Within r²SCAN, an ordered alloy with Sn on 1 of 8 Al sites in AlN (space group P63mc) (wurtzite structure, neutral Al7SnN8 cell of symmetry P3m1, in shear on (10-10) along [-12-10], other stresses relaxed) (remark: run without spin, though a magnetic state lies lower at the highest stress) is found to have a length of the most stretched Al–N bond at 0% shear strain of 1.934 angstrom, a length of the most stretched Al–N bond at 1.4% shear strain of 1.942 angstrom, a length of the most stretched Al–N bond at 2.4% shear strain of 1.945 angstrom, a length of the most stretched Al–N bond at 3.5% shear strain of 1.949 angstrom, a length of the most stretched Al–N bond at 7% shear strain of 1.961 angstrom and a length of the most stretched Al–N bond at 10.5% shear strain of 1.975 angstrom.